(221)-oriented cubic Co3IrSi8 surface (space group No. 221), no spin
functional: r2SCAN meta-GGA
surface energy σ: 1.68 J m⁻²

(10-17)-oriented rhombohedral Hf2W3Al surface (space group No. 166)
functional: r2SCAN meta-GGA
surface energy σ: 2.60 J m⁻²

WSi (space group P4/nmm), (101) surface
functional: r2SCAN meta-GGA
surface energy σ: 2.71 J m⁻²

(001)-oriented tetragonal Y2MgCu2 surface (space group No. 127)
functional: r2SCAN meta-GGA
surface energy σ: 1.18 J m⁻²

Li2TeS3 (space group P21/c), (011) surface
functional: r2SCAN meta-GGA
surface energy σ: 0.20 J m⁻²

SnGe3 (space group P-4m2), (001) surface
functional: r2SCAN meta-GGA
surface energy σ: 0.92 J m⁻²

(113)-oriented orthorhombic Zr6ON2 surface (space group No. 58)
functional: r2SCAN meta-GGA
surface energy σ: 1.83 J m⁻²

(111)-oriented monoclinic Cd6ZnSb2Te4 surface (space group No. 5)
functional: r2SCAN+rVV10
remark: may be polar
surface energy σ: 0.46 J m⁻²